Calculated properties

AsGa3PSb (P3m1), constrained to the Al3PAsSb lattice by PBE+D3 -> density of states N(E) averaged over approximately EF ± 0.2 eV 0.034 states/eV per atom
MnTaZr (Imma), (010) biaxial strain, ε = -3% by PBE -> density of states N(E) averaged over approximately EF ± 0.2 eV 0.796 states/eV per atom, energy difference ΔE with respect to the unstrained lattice 28.29 meV per atom, average in-plane stress (tensile positive) -8.745 GPa
cubic ReO3 (Pm-3m), +0.5% biaxial strain in the (110) plane by PW91 (remark: doubtful) -> density of states N(E) averaged over approximately EF ± 0.2 eV 0.224 states/eV per atom
C2NNb3Ta3 (P3) by PBEsol -> density of states N(E) averaged over approximately EF ± 0.2 eV 0.329 states/eV per atom
AuIn2Sn2 (Aea2), (001) biaxial strain, ε = +3% by PBE (remark: doubtful) -> density of states N(E) averaged over approximately EF ± 0.2 eV 0.484 states/eV per atom
AsFeMn (P-62m) by PBEsol -> density of states N(E) averaged over approximately EF ± 0.2 eV 0.571 states/eV per atom, spin polarisation near the Fermi level -64.66 %, maximum atom-resolved spin moment 2.951 μB [lab value: AsFeMn (P4/nmm): ordered moment = 3.6 μB (for Mn, neutron diffraction)]
GeIrPt3Si3 (Pm), pressure: 16 GPa by PBEsol -> density of states N(E) averaged over approximately EF ± 0.2 eV 0.212 states/eV per atom
LaCeNiO4 (I4mm), +1.5% biaxial strain in the (001) plane by PBE (remark: doubtful) -> density of states N(E) averaged over approximately EF ± 0.2 eV 0.973 states/eV per atom, energy difference ΔE with respect to the unstrained lattice 3.550 meV per atom, average in-plane stress (tensile positive) 3.119 GPa